Computed values

PBEsol (partly with r2SCAN force constants) + T-matrix and Boltzmann transport run on 4H-silicon carbide (P63mc, No. 186), substitutional Hf on the C site, 4H phase, 1×10²⁰ cm⁻³ of off-center Hf_C(h) in the +2 charge state, akin to a vacancy-interstitial complex, without electron-phonon scattering (remark: the same calculation in r2SCAN missed its lab check on dopants that give free carriers; the defect's scattering is probably a little low; from a small supercell, whose images affect the defect strongly) finished: average phonon-defect scattering rate at 2 THz = 6.2 ns⁻¹, average phonon-defect scattering rate at 3 THz = 230 ns⁻¹, average phonon-defect scattering rate at 4 THz = 430 ns⁻¹, average phonon-defect scattering rate at 6 THz = 200 ns⁻¹, average phonon-defect scattering rate at 8 THz = 230 ns⁻¹, average phonon-defect scattering rate at 12 THz = 250 ns⁻¹